Computed values

compound, symmetry, case, functional, remark, result
NbO2Cl, No. 11, -, HSE, -, calculated minimum direct energy gap 3.55 eV
HfSeS, No. 11, -, HSE, -, calculated minimum direct energy gap 1.61 eV
⅔ I + ⅓ H on Si(111), -, -, GGA-PBEsol, -, grafting energy -0.440 eV per site
BeCs2GeO4, No. 216, -, r²SCAN, -, volume 15.6 Å³ per atom
AlLi5Se4, No. 11, -, r²SCAN, -, density 3.23 g/cm^3; energy above the convex hull of competing phases 8 meV atom⁻¹; cohesive energy per atom 3.51 eV/atom
NiTmBN, No. 129, -, r²SCAN, 4f moments left out, net magnetic moment μ 0.00 Bohr magnetons per atom
Ni2Si, No. 62, "(012)-oriented surface, no spin", r²SCAN, -, γ_surf 2.13 J/m^2
CaAl6, P42/mnm, -, GGA-PBEsol, -, volume 19.2 Å³ per atom
⅓ As + ⅓ Cl + ⅓ F on Ge(111) at +3% strain, -, -, VASP (PBE), -, grafting energy -0.265 eV per site
CuAcO2, R-3m, -, HSE, -, calculated Eg 3.87 eV
LuOCl, No. 166, -, optB86b-vdW, -, density 6.85 g/cm^3; energy above the convex hull of competing phases -101 meV atom⁻¹
ZnSO4, No. 82, -, HSE, -, calculated minimum direct energy gap 7.23 eV
NaW4P5, P63/mmc, "(0001) surface, another cut", GGA-PBE, -, γ_surf 1.13 J/m^2
Pd(100)|NiO|NiO|MgO at +1.3% strain, -, -, VASP (PBE+U), -, E_vac − EF 3.28 eV; energy of ordering 53.2 meV; work of separation W_sep 0.809 J/m^2
Ta2Zr2Ca3N8, No. 5, -, HSE, -, calculated Eg 2.12 eV
BiPdCe, No. 194, (10-12)-oriented surface, r²SCAN+rVV10, -, γ_surf 0.92 J/m^2
"10 µm of 4H-GaN, doped to 1e16 cm⁻³", -, -, GGA-PBEsol, -, energy of formation from the binary constituents 3.4 meV atom⁻¹
ScPtZn, Pnma, -, r²SCAN, -, density 9.82 g/cm^3; energy above the convex hull of competing phases 26 meV atom⁻¹; cohesive energy per atom 4.70 eV/atom; density of states at the Fermi level 0.48 per eV per atom
ZrGe2, No. 63, (021)-oriented surface, RPBE, -, energy of hydrogen adsorption with the revised Perdew–Burke–Ernzerhof (RPBE) functional 0.02 eV; energy of nitrogen adsorption with the revised Perdew–Burke–Ernzerhof (RPBE) functional -0.17 eV; hydrogen adsorption energy minus nitrogen adsorption energy calculated with the RPBE functional 0.20 eV
ZnSrOS, No. 186, -, r²SCAN, -, E_form -2.05 eV/atom
Bi3Pb5Te10, No. 164, (0001)-oriented surface, r²SCAN, -, γ_surf 0.07 J/m^2
impurity atom of carbon in the Al40Ga4In4N48 lattice, -, -, HSE (32% exact exchange) with Kumagai-Oba charge correction, -, (+/−) level depth 1.39 eV; U_eff 0.945 eV
SnInF3, No. 148, against: Si, G₀W₀@r²SCAN, -, calculated G0W0 band gap 4.50 eV
2050 °C-annealed 4H-SiC grown in 10^−1 bar of hydrogen at 2050 °C (anion share 1) and doped to 10^18.4 Al atoms/cm³ and 10^20 As atoms/cm³, -, -, our DFT code (r²SCAN), "hydrogen from H2 or its compound with the anion, whichever gives it the lower chemical potential", acceptor level EA 0.160 eV; supersaturation Δμ 1.13 eV